CGe₁₀SiSn₄ (Pm) / PET-OMAD-S (machine-learned potential) (remark: doubtful: the cell and its end members may not have kept one structure) / formation energy referenced to the Pm phases of Sn₂Ge₅Si and Sn₂Ge₅C: -60.61 meV/atom